| compound | symmetry | case | method | remark | result | lab value |
|---|---|---|---|---|---|---|
| orthorhombic Al$_{2}$Cu$_{3}$Ca | Cmmm, No. 65 | - | r2SCAN | - | shear modulus G 55 GPa; tensile modulus 139 GPa | - |
| tetragonal NbOBr$_{3}$ (niobium oxide tribromide) | P-42$_{1}$m, No. 113 | - | r2SCAN+rVV10 | - | incompressibility 18 GPa | - |
| NiBe | Pm-3m | - | r2SCAN | - | atomic volume 9 Å^3/atom | - |
| hexagonal Fe$_{2}$Mn$_{3}$Si$_{3}$ | P6$_{3}$/mcm, No. 193 | - | r2SCAN | - | atomic volume 12 Å^3/atom | - |
| KTa2Mo2Si8N16 | Amm2 | - | r2SCAN | - | magnetic moment per atom 0.0 μ_B/atom | - |
| tetragonal Al$_{2}$ThLa$_{9}$N$_{5}$ | P4/mmm, No. 123 | - | PBEsol | - | surface energy of the most stable facet and termination 0.73 J/m2 | - |
| orthorhombic BeZnS$_{2}$ | Pna2$_{1}$, No. 33 | P-on-S substitution (P$_{S}$) | the study of a defect in DD-RSH-CAM (with r2SCAN's lattice and size correction) | - | depth of the defect donor level below the conduction band edge (DD-RSH-CAM functional) 3.95 eV; defect acceptor ionization energy E$_{A}$ − E$_{V}$ from DD-RSH-CAM 1.52 eV; distance of the deepest charge transition level from the closer band edge, calculated with DD-RSH-CAM 1.52 eV | - |
| monoclinic AlLiKRbAs$_{2}$ | C2/m, No. 12 | - | HSE06+D3 | - | enthalpy of formation -0.8 eV per atom | - |
| orthorhombic ZrSc$_{7}$Ca$_{4}$O$_{16}$ | Pmc2$_{1}$, No. 26 | - | r2SCAN | - | atomic volume 12 Å^3/atom | - |
| monoclinic Mg$_{8}$EuSr$_{7}$O$_{16}$ | Pm, No. 6 | - | r2SCAN0 | the magnetic order is undecided | maximum local magnetic moment 6.79 Bohr magnetons; net magnetization 0.20 T; ferromagnetic stabilization energy relative to the lowest competing magnetic order 0.0 meV per magnetic atom | - |
| cubic W$_{4}$HfTe$_{8}$ | F-43m, No. 216 | - | r2SCAN+rVV10 | - | shear modulus G 30 GPa; tensile modulus 79 GPa | - |
| orthorhombic Zn$_{4}$CuLi | Amm2, No. 38 | - | PBEsol | - | atomic volume 13 Å^3/atom | - |
| monoclinic TaZr$_{17}$Zn$_{17}$N$_{36}$ | Cm, No. 8 | - | r2SCAN | - | incompressibility 185 GPa | - |
| ThNi | Cmcm | (010) surface | r2SCAN | - | surface energy σ 1.0 J/m2 | - |
| tetragonal Zr$_{15}$GeO$_{32}$ | I-42m, No. 121 | - | HSE06 | - | calculated E$_{g}$ 5.7 eV | - |
| tetragonal Rh$_{6}$Ru$_{4}$La$_{10}$NaSi$_{10}$ | I4/mmm, No. 139 | ISPIN = 1 | r2SCAN | - | calculated E$_{g}$ 0.0 eV | - |
| tetragonal GaHg$_{2}$AgS$_{4}$ | I-42m, No. 121 | - | r2SCAN | - | hydrogenic donor binding energy 4.1 meV; donor Bohr radius 101.1 angstrom; ε$_{static}$ (point-charge screening) 17.5 | - |
| hexagonal Hf$_{6}$Be$_{5}$CsAsTe$_{6}$ | P-62m, No. 189 | - | r2SCAN+rVV10 | - | incompressibility 33 GPa | - |
| trigonal ordered AuGa$_{0.5}$Al$_{0.5}$O$_{2}$ | P-3m1, No. 164 | - | r2SCAN | - | atomic volume 12 Å^3/atom | - |
| rhombohedral Ta$_{3}$C$_{2}$ | R3m, No. 160 | - | r2SCAN | - | enthalpy of formation -0.6 eV per atom | - |
| Al3MoO6 | R32 | - | r2SCAN+U | - | calculated direct gap E$_{g}$^dir 4.06 eV; bandgap calculated with spin–orbit coupling (SOC) 4.00 eV | - |
| rhombohedral Mo$_{5}$Mg$_{3}$Li$_{2}$N$_{10}$ | R3m, No. 160 | (0001) facet | the study of adsorption in HSE06+D4 (starting from r2SCAN's structures) | on one of two sides that nearly tie | adsorption energy ΔE_H calculated with HSE06+D4 -1.79 eV; adsorption energy ΔE_Cl calculated with HSE06+D4 -0.14 eV; E$_{ads}$(H) − E$_{ads}$(Cl) (HSE06+D4) -1.65 eV | - |
| hexagonal Ge$_{3}$Nb$_{14}$N$_{12}$ | P-6m2, No. 187 | - | PBEsol | - | magnetic moment per atom 0.0 μ_B/atom | - |
| Hf3NbN4 | I4/mmm | - | PBEsol | - | incompressibility 292 GPa | - |
| tetragonal RuLa$_{4}$ | I4$_{1}$/amd, No. 141 | (101) facet | r2SCAN | - | work function φ 2.7 eV | - |
| AlN (aluminium nitride) | - | (10-10) facet | r2SCAN | - | semilocal IP 6.19 eV; electron affinity (semilocal DFT) 1.31 eV | AlN (P63mc): ionisation energy = 9.5 eV (air-exposed epitaxial film, unchanged after sputter and anneal, synchrotron ARUPS); AlN (wurtzite, P63mc): electron affinity = 1.9 eV (298 K) |
| monoclinic Mg$_{3}$NaSbO$_{6}$ | C2, No. 5 | - | r2SCAN | - | calculated E$_{g}$ 3.5 eV | - |
| rhombohedral Hf$_{4}$InS$_{8}$ | R-3m, No. 166 | - | r2SCAN | - | enthalpy of formation -1.6 eV per atom | - |
| rhombohedral InBiF$_{6}$ | R-3, No. 148 | (01-12) facet | r2SCAN+rVV10 | - | E$_{vac}$ − E$_{VBM}$ 8.0 eV | - |
| tetragonal Ta$_{2}$TiO$_{6}$ | P4$_{2}$/mnm, No. 136 | (100) facet | r2SCAN | - | surface energy σ 1.1 J/m2 | - |
| triclinic Bi$_{16}$Ge$_{2}$Si$_{10}$O$_{49}$ | P1, No. 1 | - | derived from HSE06, and from the study of self-trapping (r2SCAN, with the carrier's self-interaction removed), with any spin-orbit correction | - | calculated E$_{g}$ (incl. any SOC shift) − STH level depth 1.44 eV | - |
| orthorhombic TaSr$_{2}$Na$_{3}$O$_{6}$ | Fddd, No. 70 | (103) facet | RPBE | - | H adsorption energy (RPBE) 0.32 eV | - |